RPBE//r2SCAN+rVV10 run on (-111) crystal plane of beta-phase ZrF4, as a surface, reaction Zr* + 4 F* + 2 Zn(C2H5)2(g) → Zr vacancy + ZrF2(C2H5)2(g) + 2 ZnF(C2H5)(g) at a top Zr atom (originally bonded to 6 F), periodic surface cell, 1.80 nm² in area (remark: r2SCAN+rVV10 missed its lab check on which materials etch) finished: energy of the overall reaction per atom removed = 3.05 eV
PBEsol + harmonic transition-state theory on rescaled r2SCAN geometries and vibrations run on copper (Fm-3m), interstitial Cl diffusion, p(HCl) = p(H2) = 1 bar, assuming a dilute solution and no compound formation (remark: not checked against measurements; the small cell strains the interstitial, raising its energy; the small cell strains the saddle, raising its energy) finished: log10 P (permeability in atoms/m/s, T = 100 °C) = -54.6, log10 P (permeability in atoms/m/s, T = 400 °C) = -22.5, log10 P (permeability in atoms/m/s, T = 800 °C) = -7.6
ωB97M-V//ωB97X-D3(BJ) run on electron-attachment-induced fragmentation of vapor-phase WH2Cl2 into WHCl2⁻ and neutral H (remark: not checked against measurements) finished: thermodynamic energy threshold E_thr at 0 K = 1.13 eV
r2SCAN+rVV10//rev-vdW-DF2 run on the reaction 2 Co(EtCp)2(g) + 1/2 Si2Cl6(g) → Co2Si(s) + 23/6 cyclo[C(CHCH3)CHCHCHCH](g) + 7/12 C2H4(g) + 3 HCl(g) (remark: this method missed its lab check, putting depositions too far uphill) finished: E_elec(products) − E_elec(reactants) = 5.95 eV, Gibbs reaction energy at 200 °C, all gases at 1 bar each = 1.76 eV, Gibbs reaction energy at 300 °C, all gases at 1 bar each = 0.99 eV, Gibbs reaction energy at 400 °C, all gases at 1 bar each = 0.23 eV
RPBE//rev-vdW-DF2 run on the reaction CH3NCH* → CH3NC* + H* on Al-terminated RuAl(100) (remark: not checked against measurements) finished: energy change of the surface reaction, each species adsorbed on its own = 0.87 eV
r²SCAN run on P substituting for Al at the Σ7 (321)[-111] symmetric tilt grain boundary in CsCl-type NiAl, replacing the most tightly squeezed aluminum atom, one solute atom for every 0.92 nm² (remark: not checked against measurements) finished: solute binding energy relative to a substitutional site in bulk NiAl, negative if bound = -1.02 eV
r2SCAN + a wind-force scattering model run on HfSi2 (Cmcm), jump of one host Si atom into a neighboring Si vacancy, 2.58 Å jump with fractional vector -0.5, 0, -0.5, from the 4c Si site whose nearest neighbor is Si at 2.58 Å to an equivalent one (remark: this method missed its lab check; its sign is often wrong in transition metals) finished: electron-wind coefficient K = Z*_wind ρ for current along the jump (negative for a push along the electron flow) = -147 micro-ohm cm, product of wind effective charge and resistivity, K = ρZ*_wind, current along the a axis (negative if the atom is pushed with the electrons) = -147 micro-ohm cm, electron-wind coefficient K = Z*_wind ρ for current along c (negative for a push along the electron flow) = -148 micro-ohm cm
transition-state theory on r2SCAN+rVV10 run on a-Al2O3 with a surface OH coverage of 7.2 per nm², reaction O-H* + InMe3 → O-InMe2* + CH4 (InMe3 = trimethylindium), in-plane cell area 1.11 nm², pressure of the gas 10 Pa (remark: not checked against measurements; one patch of a glass that a learned potential made; the slab has a lower form; with estimated vibrations) finished: Arrhenius activation energy for desorption of the gaseous product at 250 °C = 0.20 eV, log₁₀ of the Arrhenius prefactor for desorption of the gaseous reaction product, in s⁻¹, at 250 °C = 14.7, log10 of the desorption rate constant of the gaseous product in s⁻¹ at 250 °C = 12.7
HSE run on β-silicon nitride (P63/m), Br in an interstitial position, at the global minimum of its migration energy profile (remark: not checked against measurements) finished: relaxation volume at charge +1, Fermi level at the top of the valence band = 7.0 Å3, relaxation volume ΔV_rel of the +1 charge state, Fermi energy at the conduction band edge = 9.2 Å3
r2SCAN+rVV10 on rescaled rev-vdW-DF2 geometries run on B_Mo substitutional defect in the outermost plane of the stepped Mo(321) facet (remark: the same calculation in rev-vdW-DF2 missed its lab check on pure metals) finished: substitution energy of B for Mo (B referenced to gas-phase BH3 minus 3/2 H2, Mo to solid Mo) = -1.63 eV, segregation energy relative to the equivalent site 4.0 Å below the surface (negative if this site is favored) = -2.77 eV
harmonic transition-state theory on optB88-vdW//rev-vdW-DF2 run on the reaction cyclo[CH(SiCl2)CHCHCHCH]* → (Cp)* + SiCl2* on Sc/Si-terminated ScSi(010) (axes c < a < b) (remark: the same calculation in rev-vdW-DF2 missed its lab check on barriers; the saddle is mainly another motion than the bond's breaking; further bonds break past the saddle) finished: base-10 logarithm of the per-site reverse rate constant in s⁻¹ at 300 °C and unit coverages = -1.9
DD-r2SCAN run on monoclinic hafnia, Ir substituting for Hf, spin magnetic moments of 1 and 0 μB in charge states -4 and -5, respectively, metastable in charge state -5 (remark: one charge is never the lowest (negative U); an unsure charge correction) finished: offset ΔQ of the potential energy curve minima for charge states -4 and -5 = 4.54 amu^½ Å, ΔR_max between charge states -4 and -5 = 0.26 Å